Computed values

According to MACE-MPA-0 (machine-learned potential), Ru₂MoCr₃ [R3̄m, No. 166] has a transverse speed of sound in a polycrystal of 3.341 km/s and an elastic Debye temperature of 473.5 K.